DFT results

r2SCAN+rVV10 with HSE06 band edges run on Fm-3m TiC(100) on P63/mmc MoS2(0001) (remark: this method failed a lab check: a barrier's change between two metals on one substrate) finished: n-SBH = 0.43 eV, p-SBH = 1.02 eV